Simulation summary

With PBE0-D3(BJ) on r2SCAN+rVV10 geometries, we obtain for one Ar atom in amorphous Si2N2O network (bottleneck geometry for a single cell: centre to nearest atom of the empty glass 1.56 Å, ring composition 6 Si, 5 N and 1 O, shortest guest–glass separation Ar···O 2.23 Å) (remark: not checked against measurements; a learned potential made the glass) an activation energy of permeability (peak of the lowest-barrier path across the glass, gas-phase reference) of 6.02 eV. With rev-vdW-DF2 on r2SCAN+rVV10 geometries, we obtain for one N2 molecule in low-density non-crystalline SiO2 (at the bottleneck of one simulation cell, centered 2.89 Å from the nearest atom of the unperturbed glass, shortest guest–host contact N···O 2.94 Å) (remark: not checked against measurements; the glass is a bond-switching model; the top is approximate, as no saddle converged) an activation energy of permeability (peak of the lowest-barrier path across the glass, gas-phase reference) of -0.09 eV and a bottleneck energy of the easiest diffusion path through the glass, relative to the most stable site of 0.15 eV. With r2SCAN on r2SCAN+rVV10 geometries, we obtain for one HF molecule in amorphous Si4O5N2 network (bottleneck geometry for a single cell: centre to nearest atom of the empty glass 2.11 Å, ring composition 6 Si, 1 N and 5 O, shortest guest–glass separation H···O 1.55 Å) (remark: not checked against measurements; a learned potential made the glass; for the intact gas, which may also react with the glass) an activation energy of permeability (peak of the lowest-barrier path across the glass, gas-phase reference) of 0.62 eV and a bottleneck energy of the easiest diffusion path through the glass, relative to the most stable site of 1.06 eV. With r2SCAN+rVV10, we obtain for one Kr atom in borophosphosilicate glass with three B and two P to 14 Si (modelled as Si28B6P4O75) (at one cell's bottleneck, in a ring of 5 Si, 1 B, 1 P and 7 O atoms, centred 2.05 Å from the nearest atom of the undisturbed glass, closest contact Kr to O 2.66 Å) (remark: not checked against measurements; the glass is a bond-switching model) an activation energy of permeability (peak of the lowest-barrier path across the glass, gas-phase reference) of 1.53 eV, a bottleneck energy of the easiest diffusion path through the glass, relative to the most stable site of 1.69 eV and a ZPE-corrected minus uncorrected permeation barrier of 0.02 eV. Calculations on one He atom in phosphosilicate glass with one P to eight Si (modelled as Si32P4O74) (at one cell's bottleneck, in a ring of 5 Si, 1 P and 6 O atoms, centred 2.12 Å from the nearest atom of the undisturbed glass, closest contact He to O 2.33 Å) with r2SCAN+rVV10 (remark: not checked against measurements; the glass is a bond-switching model) yield an activation energy of permeability (peak of the lowest-barrier path across the glass, gas-phase reference) of 0.29 eV, a bottleneck energy of the easiest diffusion path through the glass, relative to the most stable site of 0.34 eV and a ZPE-corrected minus uncorrected permeation barrier of 0.05 eV. With rev-vdW-DF2 on r2SCAN+rVV10 geometries, we obtain for one triplet O2 molecule in a-SiC:H with 42 at.% H (modeled as Si40C44H60) (remark: not checked against measurements; the glass is a bond-switching model; the search can miss sites where the gas takes an electron or reacts; in some cells the gas is partly an ion, which semilocal DFT favours, or another electronic state may be lower) a median permeation barrier over 5 cells (highest point on the lowest-barrier path through the glass, relative to the free gas) of 1.48 eV and a diffusion energy barrier ΔE_diff (top of the easiest pathway through the glass, with the lowest-energy site as zero), median value for 5 cells of 1.31 eV. Calculations on one H2 molecule in borosilicate glass with a 4:15 molar ratio of boron to silicon (model composition Si30B8O72) with r2SCAN+rVV10 (remark: not checked against measurements; the glass is a bond-switching model; in some cells one of the path's saddles is unconfirmed, so the barrier may be too low) yield a median permeation barrier over 5 cells (highest point on the lowest-barrier path through the glass, relative to the free gas) of 0.33 eV, an activation energy for permeation with ZPE correction (peak of the most favourable route through the glass, measured from the free gas, median across 5 cells) of 0.44 eV, a diffusion energy barrier ΔE_diff (top of the easiest pathway through the glass, with the lowest-energy site as zero), median value for 5 cells of 0.46 eV and a diffusion barrier height ΔE‡ + ΔZPE (highest point of the easiest path through the glass minus the lowest site, median of 5 cells) of 0.52 eV. Calculations on one H2 molecule in amorphous SiOCN (hydrogen content 11 at.%, cell composition Si40O40N18C10H14) (bottleneck geometry for a single cell: centre to nearest atom of the empty glass 1.76 Å, ring composition 7 Si, 2 N and 5 O, shortest guest–glass separation H···O 2.10 Å) with r2SCAN on r2SCAN+rVV10 geometries (remark: not checked against measurements; the glass is a bond-switching model) yield an activation energy of permeability (peak of the lowest-barrier path across the glass, gas-phase reference) of 1.05 eV and a bottleneck energy of the easiest diffusion path through the glass, relative to the most stable site of 1.10 eV. Calculations on one H2O molecule in amorphous Ga2O3 network (at the bottleneck of one simulation cell, centered 1.86 Å from the nearest atom of the unperturbed glass, shortest guest–host contact H···O 1.37 Å) with r2SCAN on r2SCAN+rVV10 geometries (remark: not checked against measurements; a learned potential made the glass; for the intact gas, which may also react with the glass; the gas reacts beyond the saddle; one of the path's saddles is unconfirmed, so the barrier may be too low) yield an activation energy of permeability (peak of the lowest-barrier path across the glass, gas-phase reference) of 2.39 eV. Calculations on one Ar atom in non-crystalline SiCN hydrogenated to 39 at.% H (cell formula Si36N22C28H54) (at the bottleneck of one simulation cell, centered 1.81 Å from the nearest atom of the unperturbed glass, shortest guest–host contact Ar···H 2.62 Å) with r2SCAN on r2SCAN+rVV10 geometries (remark: not checked against measurements; the glass is a bond-switching model) yield an activation energy of permeability (peak of the lowest-barrier path across the glass, gas-phase reference) of 0.40 eV and a bottleneck energy of the easiest diffusion path through the glass, relative to the most stable site of 0.46 eV. With r2SCAN on r2SCAN+rVV10 geometries, we obtain for one CH4 molecule in amorphous SiBCN (hydrogen content 8 at.%, cell composition Si28B24N54C8H10) (bottleneck of a single cell, ring of 4 Si + 3 B + 7 N, center 1.54 Å from nearest unperturbed host atom, min. contact H–B 1.56 Å) (remark: not checked against measurements; the glass is a bond-switching model; for the intact gas, which may also react with the glass) an activation energy of permeability (peak of the lowest-barrier path across the glass, gas-phase reference) of 5.23 eV. Calculations on one HF molecule in silicon oxycarbide (amorphous, 9 at% C, 0 at% H, model formula Si42C10O64) with r2SCAN on r2SCAN+rVV10 geometries (remark: not checked against measurements; the glass is a bond-switching model; for the intact gas, which may also react with the glass; in some cells a lower path may be missing, or one of the path's saddles is unconfirmed, so the barrier may be too low) yield a median permeation barrier over 5 cells (highest point on the lowest-barrier path through the glass, relative to the free gas) of -0.07 eV and a diffusion energy barrier ΔE_diff (top of the easiest pathway through the glass, with the lowest-energy site as zero), median value for 5 cells of 0.39 eV.